Computed values

## (110) Au4VHf surface (P4/mmm), d_slab = 4.9 Å
PBEsol+DMFT results
largest lasting moment of a d shell in the paramagnet: 2.877 μB
largest instantaneous moment of a d shell: 3.152 μB

## (11-20) Al4CoRh2Ir surface (R-3m), d_slab = 4.2 Å
r2SCAN results
mean distance to the nearest neighbour: 2.522 Å
distance between the film's outermost nuclei: 2.398 Å
shortest distance between two atoms: 2.510 Å